First-principles data

Crystal & Case & Functional & ΔE vs. the undeformed cell [meV atom⁻¹] \\
\hline
2H β-GaSe & -0.8% biaxial strain in the (0001) plane & PBE+D3(BJ) & 1.383 \\